DFT results

According to DFT (r2SCAN), ZrV2B2 [I4/mmm] has a plasma frequency of 4.86 eV, a √⟨v_F²⟩ of 5.12 ×10⁵ m/s, a resistivity–mean free path product (ρλ) of 11.2 ×10⁻¹⁶ Ω m², a minimum plasma frequency of 4.70 eV, a highest plasma frequency ωp in any direction of 4.93 eV and a ρ × λ (best axis) of 10.8 ×10⁻¹⁶ Ω m².

According to r2SCAN+rVV10, trigonal Gd2PCl2 [P-3m1, trigonal] has a plasma frequency of 3.06 eV, a √⟨v_F²⟩ of 5.48 ×10⁵ m/s, a resistivity–mean free path product (ρλ) of 29.2 ×10⁻¹⁶ Ω m², a minimum plasma frequency of 0.51 eV, a highest plasma frequency ωp in any direction of 3.73 eV and a ρ × λ (best axis) of 19.7 ×10⁻¹⁶ Ω m².

At the DFT (r2SCAN) level, tetragonal Zn5Pd2Ir [I4/mmm, tetragonal] shows a plasma frequency of 5.45 eV, a √⟨v_F²⟩ of 7.97 ×10⁵ m/s, a resistivity–mean free path product (ρλ) of 13.7 ×10⁻¹⁶ Ω m², a minimum plasma frequency of 5.16 eV, a highest plasma frequency ωp in any direction of 5.60 eV and a ρ × λ (best axis) of 13.3 ×10⁻¹⁶ Ω m².

At the DFT (r2SCAN) level, tetragonal Al2Pt2NiMnTi2 [P-4m2, tetragonal] shows a plasma frequency of 3.03 eV, a √⟨v_F²⟩ of 3.46 ×10⁵ m/s, a resistivity–mean free path product (ρλ) of 19.3 ×10⁻¹⁶ Ω m², a minimum plasma frequency of 3.03 eV, a highest plasma frequency ωp in any direction of 3.04 eV and a ρ × λ (best axis) of 18.8 ×10⁻¹⁶ Ω m².

According to DFT (r2SCAN), Ca2Rh4SbAs3 [P-4m2] has a plasma frequency of 3.50 eV, a √⟨v_F²⟩ of 4.18 ×10⁵ m/s, a resistivity–mean free path product (ρλ) of 17.9 ×10⁻¹⁶ Ω m², a minimum plasma frequency of 1.87 eV, a highest plasma frequency ωp in any direction of 4.07 eV and a ρ × λ (best axis) of 13.4 ×10⁻¹⁶ Ω m².

At the DFT (r2SCAN) level, Sr2Ca6RhAg [Fm-3m] shows a plasma frequency of 3.18 eV, a √⟨v_F²⟩ of 5.38 ×10⁵ m/s, a resistivity–mean free path product (ρλ) of 27.3 ×10⁻¹⁶ Ω m² and a transport spin polarisation of -24 %.

At the DFT (r2SCAN) level, monoclinic Cr2La2Ge2N [C2/m, monoclinic] shows a plasma frequency of 1.61 eV, a √⟨v_F²⟩ of 2.81 ×10⁵ m/s, a resistivity–mean free path product (ρλ) of 55.3 ×10⁻¹⁶ Ω m², a minimum plasma frequency of 0.79 eV, a highest plasma frequency ωp in any direction of 2.51 eV and a ρ × λ (best axis) of 23.1 ×10⁻¹⁶ Ω m².

According to DFT (r2SCAN), tetragonal Pt2HoSi2 [P4/nmm, tetragonal] has a plasma frequency of 5.03 eV, a √⟨v_F²⟩ of 6.11 ×10⁵ m/s, a resistivity–mean free path product (ρλ) of 12.4 ×10⁻¹⁶ Ω m², a minimum plasma frequency of 4.03 eV, a highest plasma frequency ωp in any direction of 5.46 eV and a ρ × λ (best axis) of 10.5 ×10⁻¹⁶ Ω m².

According to DFT (r2SCAN), ZrNi15Si4 [P4/mmm] has a plasma frequency of 1.83 eV, a √⟨v_F²⟩ of 1.62 ×10⁵ m/s, a resistivity–mean free path product (ρλ) of 28.0 ×10⁻¹⁶ Ω m², a minimum plasma frequency of 1.22 eV, a highest plasma frequency ωp in any direction of 2.06 eV and a ρ × λ (best axis) of 23.0 ×10⁻¹⁶ Ω m².

According to DFT (r2SCAN), Hf3Te [I-4] has a plasma frequency of 1.47 eV, a √⟨v_F²⟩ of 1.80 ×10⁵ m/s, a resistivity–mean free path product (ρλ) of 44.4 ×10⁻¹⁶ Ω m², a minimum plasma frequency of 1.17 eV, a highest plasma frequency ωp in any direction of 1.60 eV and a ρ × λ (best axis) of 38.0 ×10⁻¹⁶ Ω m².

According to DFT (r2SCAN), rhombohedral Sn2InPd4Ca [R-3m, rhombohedral] has a plasma frequency of 5.94 eV, a √⟨v_F²⟩ of 8.76 ×10⁵ m/s, a resistivity–mean free path product (ρλ) of 12.3 ×10⁻¹⁶ Ω m², a minimum plasma frequency of 5.20 eV, a highest plasma frequency ωp in any direction of 6.27 eV and a ρ × λ (best axis) of 11.0 ×10⁻¹⁶ Ω m².

At the DFT (r2SCAN) level, orthorhombic Nb4BC2 [Cmcm, orthorhombic] shows a plasma frequency of 3.03 eV, a √⟨v_F²⟩ of 3.58 ×10⁵ m/s, a resistivity–mean free path product (ρλ) of 21.0 ×10⁻¹⁶ Ω m², a minimum plasma frequency of 2.67 eV, a highest plasma frequency ωp in any direction of 3.56 eV and a ρ × λ (best axis) of 17.1 ×10⁻¹⁶ Ω m².

According to r2SCAN+U, In2Cr3O8 [C2/m] has a plasma frequency of 0.54 eV, a √⟨v_F²⟩ of 0.65 ×10⁵ m/s, a resistivity–mean free path product (ρλ) of 115 ×10⁻¹⁶ Ω m², a minimum plasma frequency of 0.37 eV, a highest plasma frequency ωp in any direction of 0.72 eV and a ρ × λ (best axis) of 72.4 ×10⁻¹⁶ Ω m².

At the r2SCAN+rVV10 level, tetragonal Sn2CaSrAs2 [P4mm, tetragonal] shows a plasma frequency of 4.17 eV, a √⟨v_F²⟩ of 8.35 ×10⁵ m/s, a resistivity–mean free path product (ρλ) of 26.4 ×10⁻¹⁶ Ω m², a minimum plasma frequency of 1.97 eV, a highest plasma frequency ωp in any direction of 4.92 eV and a ρ × λ (best axis) of 20.1 ×10⁻¹⁶ Ω m².

At the r2SCAN+rVV10 level, Ca8As5S [I-4] shows a plasma frequency of 1.64 eV, a √⟨v_F²⟩ of 2.33 ×10⁵ m/s, a resistivity–mean free path product (ρλ) of 46.0 ×10⁻¹⁶ Ω m², a minimum plasma frequency of 1.64 eV, a highest plasma frequency ωp in any direction of 1.65 eV and a ρ × λ (best axis) of 45.2 ×10⁻¹⁶ Ω m².

According to DFT (r2SCAN), tetragonal Zr2HfAs2 [P4/mbm, tetragonal] has a plasma frequency of 2.49 eV, a √⟨v_F²⟩ of 3.66 ×10⁵ m/s, a resistivity–mean free path product (ρλ) of 32.1 ×10⁻¹⁶ Ω m², a minimum plasma frequency of 2.45 eV, a highest plasma frequency ωp in any direction of 2.59 eV and a ρ × λ (best axis) of 29.0 ×10⁻¹⁶ Ω m².

At the DFT (r2SCAN) level, monoclinic Cu5Si [Cm, monoclinic] shows a plasma frequency of 6.45 eV, a √⟨v_F²⟩ of 7.90 ×10⁵ m/s, a resistivity–mean free path product (ρλ) of 9.94 ×10⁻¹⁶ Ω m², a minimum plasma frequency of 6.08 eV, a highest plasma frequency ωp in any direction of 6.67 eV and a ρ × λ (best axis) of 8.70 ×10⁻¹⁶ Ω m².

According to DFT (r2SCAN), monoclinic Au2La8Si [C2/m, monoclinic] has a plasma frequency of 2.38 eV, a √⟨v_F²⟩ of 2.69 ×10⁵ m/s, a resistivity–mean free path product (ρλ) of 25.3 ×10⁻¹⁶ Ω m², a minimum plasma frequency of 2.15 eV, a highest plasma frequency ωp in any direction of 2.50 eV and a ρ × λ (best axis) of 23.3 ×10⁻¹⁶ Ω m².

At the DFT (r2SCAN) level, tetragonal Al2Ca5Sb [I4/mcm, tetragonal] shows a plasma frequency of 1.67 eV, a √⟨v_F²⟩ of 2.57 ×10⁵ m/s, a resistivity–mean free path product (ρλ) of 50.3 ×10⁻¹⁶ Ω m², a minimum plasma frequency of 1.65 eV, a highest plasma frequency ωp in any direction of 1.70 eV and a ρ × λ (best axis) of 50.1 ×10⁻¹⁶ Ω m².

According to DFT (r2SCAN), tetragonal GaCo2Mg [P4/mmm, tetragonal] has a plasma frequency of 3.65 eV, a √⟨v_F²⟩ of 3.90 ×10⁵ m/s, a resistivity–mean free path product (ρλ) of 15.4 ×10⁻¹⁶ Ω m², a minimum plasma frequency of 2.74 eV, a highest plasma frequency ωp in any direction of 4.03 eV and a ρ × λ (best axis) of 12.7 ×10⁻¹⁶ Ω m².

At the DFT (r2SCAN) level, hexagonal Al3AgSc2 [P-6m2, hexagonal] shows a plasma frequency of 4.19 eV, a √⟨v_F²⟩ of 4.61 ×10⁵ m/s, a resistivity–mean free path product (ρλ) of 13.9 ×10⁻¹⁶ Ω m², a minimum plasma frequency of 3.99 eV, a highest plasma frequency ωp in any direction of 4.56 eV and a ρ × λ (best axis) of 12.0 ×10⁻¹⁶ Ω m².

At the DFT (r2SCAN) level, tetragonal SnInMg [I4mm, tetragonal] shows a plasma frequency of 8.76 eV, a √⟨v_F²⟩ of 12.7 ×10⁵ m/s, a resistivity–mean free path product (ρλ) of 8.56 ×10⁻¹⁶ Ω m², a minimum plasma frequency of 7.38 eV, a highest plasma frequency ωp in any direction of 9.38 eV and a ρ × λ (best axis) of 7.89 ×10⁻¹⁶ Ω m².

At the DFT (r2SCAN) level, tetragonal AlZnV2 [P4/mmm, tetragonal] shows a plasma frequency of 3.58 eV, a √⟨v_F²⟩ of 4.69 ×10⁵ m/s, a resistivity–mean free path product (ρλ) of 19.2 ×10⁻¹⁶ Ω m², a minimum plasma frequency of 3.15 eV, a highest plasma frequency ωp in any direction of 3.77 eV and a ρ × λ (best axis) of 19.1 ×10⁻¹⁶ Ω m².

According to DFT (r2SCAN), tetragonal ZnScLa [P4/nmm, tetragonal] has a plasma frequency of 2.49 eV, a √⟨v_F²⟩ of 2.82 ×10⁵ m/s, a resistivity–mean free path product (ρλ) of 24.7 ×10⁻¹⁶ Ω m², a minimum plasma frequency of 2.45 eV, a highest plasma frequency ωp in any direction of 2.58 eV and a ρ × λ (best axis) of 23.6 ×10⁻¹⁶ Ω m².